Simulation summary

| formula | symmetry | case | theory | remark | result |
|---|---|---|---|---|---|
| Hf2ZrTiN4 | Pmm2 | - | GGA-PBE | - | density of states within about 0.2 eV of the Fermi level 0.356 states/eV per atom |
| anti-NiAs-type NbN | - | ε_[0001] = +2.4%, uniaxial | r²SCAN | - | density of states within about 0.2 eV of the Fermi level 0.169 states/eV per atom; mean Fermi velocity 4.079 10⁵ m/s; energy relative to the unstrained cell 10.54 meV/atom; uniaxial stress, positive in tension 14.00 GPa |
| Co-Au-Cu compound CoAu₂Cu | No. 12 | (100) biaxial strain, ε = +1% | revPBE | - | density of states within about 0.2 eV of the Fermi level 0.923 states/eV per atom; mean Fermi velocity 2.798 10⁵ m/s; spin polarisation near the Fermi level -70.39 %; largest spin moment on one atom 1.726 μB |
| MgSiPAs | No. 160 | (0001) biaxial strain, ε = -3% | AM05 | - | density of states within about 0.2 eV of the Fermi level 0.400 states/eV per atom; mean Fermi velocity 4.054 10⁵ m/s |
| EuCd2As2 | P-3m1 | on the lattice of BaCd2As2 | LDA (VWN) | doubtful | density of states within about 0.2 eV of the Fermi level 0.203 states/eV per atom; spin polarisation near the Fermi level 82.37 % |
| B2 CoGa | - | - | LDA | - | density of states within about 0.2 eV of the Fermi level 0.675 states/eV per atom; mean Fermi velocity 2.736 10⁵ m/s |
| HfSnSe2Te2 | - | sheet, +4.8% biaxial strain in its plane | GGA-PBE | doubtful | density of states within about 0.2 eV of the Fermi level 0.331 states/eV per atom |
| In₄N₃P | No. 156 | - | r²SCAN | - | density of states within about 0.2 eV of the Fermi level 0.078 states/eV per atom |